First-principles data

compound, system, method, result
"diamond(100)-(2×1), with one H on each dimer atom, after replacing 1.0 H per nm² by Br", A = 1.01 nm² per surface cell, r²SCAN+rVV10, Bader charge state (average net charge) of newly added Br attached to 1 C -0.22 e; mean length of the Br-C bonds formed by added Br with C coordination number 1 2.005 angstrom
"hydroxylated monoclinic ZrO2(001), with 7.5 bridging OH per nm², after replacing 1.9 OH per nm² by Cl", 1.07 nm² cell, r²SCAN+rVV10, Bader charge state (average net charge) of newly added Cl attached to 2 Zr -0.69 e; mean length of the Cl-Zr bonds formed by added Cl with Zr coordination number 2 2.656 angstrom